rSCAN gives Li2AgNbO4 [P-6m2] a theoretical energy gap of 0.0 eV. PBE gives Mn2IrCoGe2 [P-6m2, no. 187] (under biaxial strain of +2% in the (0001) plane) a theoretical energy gap of 0.0 eV. PBEsol predicts that TiWO5 [Pmn2_1, no. 31] (ε_[010] = -1%, uniaxial) has a theoretical energy gap of 0.9 eV. HSE06 gives Sn3GeS2Se6 [P-3m1] a theoretical energy gap of 0.7 eV.